DFT results

DFT-PBEsol run on CsFeF4 (P4/nmm), point defect Rb_{Cs} (site 2 of 2), 1 in 4 (remark: not the ground state) finished: net spin magnetisation per cell = 20 μ_B, largest on-site spin moment = 4.172 μ_B
DFT-r2SCAN run on Tl2SeBr6 (I4/m), point defect Se_{Br}⁰ (site 1 of 2), 36-atom cell finished: net spin magnetisation per cell = 1 μ_B, largest on-site spin moment = 0.461 μ_B
WC run on AlBN2 (P-4m2), point defect Vac_{N}⁰ (next to 2 Al and 2 B), 32-atom cell (remark: doubtful) finished: net spin magnetisation per cell = 0.500 μ_B, largest on-site spin moment = 0.152 μ_B
DFT-r2SCAN run on MgCdZn4S6 (R3), point defect Ga_{Cd}, 1 in 4 (remark: doubtful: the moment doesn't fit the electron count, so bands are partly filled on this k-mesh) finished: net spin magnetisation per cell = 0.750 μ_B, largest on-site spin moment = 0.212 μ_B